Q: What does r2SCAN give for AgNbS3 [Cmcm] (calculated at 300 K)?
A: The cubic forces at classical thermal displacements percent of harmonic is 15, the four phonon percent of heat carrying phonons scattering is 25 and the tunnelling percent of conductivity is 4.